CdB2HfO6 [R-3], (0001) in-plane biaxial strain of +2.4%; HSE06@PBE; calculated smallest direct gap 5.936 eV